According to G0W0 from r2SCAN, OsSi (Pm-3m) has an inelastic lifetime τ of 2 eV electrons in the G0W0 approximation of 9.7 fs, an electron λ_inel (2 eV, G₀W₀) of 4.4 nm, an electron λ_inel (5 eV, G₀W₀) of 4.3 nm, a G0W0 hole lifetime at 2 eV of 23.2 fs and a G0W0 hole inelastic mean free path at 2 eV of 13.3 nm.
At the r²SCAN level, Ti4Re3Ni (Im-3m) shows a modulus of elasticity in shear of 89 GPa and a Young's modulus of elasticity of 234 GPa.
According to r²SCAN, CaNi4P2 (P4_2/mnm) has a λ_ep⟨(ħω)²⟩ in r²SCAN, including any correction for spin–orbit coupling of 199 meV² and a r2SCAN logarithmically averaged phonon energy ħω_log, with the spin-orbit coupling correction if any of 22.4 meV.
According to strained cells' stresses (r2SCAN+rVV10), ZnInON (Pca2_1) has a longitudinal modulus M passed to AMSET of 202 GPa.
At the r2SCANh level, MgMo2O4 (Fd-3m) shows a formation enthalpy of -2.1 eV per atom.
At the r²SCAN level, ScNiIn (Pmma) shows a net magnetic moment μ of 0.0 μB/atom.
At the HSE06+D3 level, berndtite (stannic sulfide) (P-3m1) shows a computed minimum direct band gap of 2.84 eV, a computed E_g (with SOC) of 2.19 eV, a density ρ of 4.64 g cm⁻³ and an energy above the convex hull of competing phases of -81 meV per atom. As measured, SnS2 (P-3m1) has a smallest direct gap of 2.88 eV (CdI2 type (C6), direct transition, optical absorption), a band gap of 2.2 eV (n-type) and a density of 4.5 g/cm³ (berndtite, synthetic).
At the r2SCAN, from the optical spectrum level, Zr3TlN (Pm-3m) shows a Drude plasma frequency of 2.43 eV.
At the r2SCAN, for the best-conducting or the mean polarisation level, CuNbTe2 (P21/m) (remark: above a zero of ε1 at 0.63 eV that is too damped to count) shows a lowest plasmon energy (best-conducting or mean polarization) of 18.21 eV.
At the r²SCAN level, the (010) surface of YTaN2 (Pnma) shows a specific surface energy of 2.1 J m⁻².
At the r²SCAN level, Y2ZrN3 (Immm) shows a net magnetic moment μ of 0.0 μB/atom.
According to HSE, ZnBeTe2 (P-4m2) has a HSE06 BTE lattice thermal conductivity κ_L in the best-conducting direction at 300 K of 21.60 W/m·K.
According to r2SCAN+rVV10, NaCd2(0001) surface (P6/mmm) has a specific surface energy of 0.5 J m⁻².
At the r2SCANh level, Ca3MoO6 (P2_1/c) (remark: without LO-TO splitting) shows a highest-frequency Γ mode without LO–TO splitting of 799 cm^-1.
At the GGA-PBEsol level, NdAuGa3 (I4mm) shows an atomic volume of 20 Å3/atom.
At the r²SCAN level, ScAlN2 (Pna21) shows a κ_lat along the a axis at 300 K from the phonon Boltzmann equation in r2SCAN of 37.15 W/m·K, a b-axis lattice thermal conductivity at 300 K from the Boltzmann transport equation with r2SCAN of 36.27 W/m·K, a κ_L,c(300 K) from DFT (r2SCAN) + phonon BTE of 43.20 W/m·K, a κ-weighted median phonon MFP (r2SCAN, BTE, 300 K) of 96.2 nm, a κ_L (avg., isotopically pure, 300 K, r2SCAN-BTE) of 38.97 W/m·K and a r2SCAN BTE 4ph share of heat-carrying phonon scattering at T = 300 K of 2.9 %.
At the r²SCAN level, MnCo5Al4 (P4/mmm) shows a modulus of elasticity in shear of 123 GPa and a Young's modulus of elasticity of 301 GPa.
At the r²SCAN level, ThScSn (I4/mmm) (remark: the magnetic order is undecided) shows a largest local moment of 0.36 μB, a saturation magnetization of 0.00 T, an abs(P(E_F)) of 0.00 % and a ferromagnetic stabilization energy relative to the lowest competing magnetic order of -3 meV per magnetic atom.
According to r2SCAN+U, magnesium orthovanadate (Cmce) has a bulk modulus B of 121 GPa.
At the r2SCAN+rVV10 level, InSn3Te4(110) surface (P4/mmm) shows a work function φ of 4.3 eV.
At the r²SCAN level, Zr4Zn2O(20-3) surface (C2/m) shows a work function φ of 3.6 eV.
At the r2SCAN+DMFT at 600 K with a fixed double counting, paramagnetic, with an assumed rate for phonons level, MnNi2In4 (P4/mmm) shows a DMFT resistivity at 600 K of 113 μΩ cm and a thermopower at 600 K from DMFT of 3.4 uV/K.
At the r²SCAN level, Chevrel-phase YMo6S8 shows a bulk modulus B of 95 GPa.
At the DD-r2SCANH with spin-orbit coupling level, BaH(OH) (Pnma) shows a computed energy gap of 6.1 eV.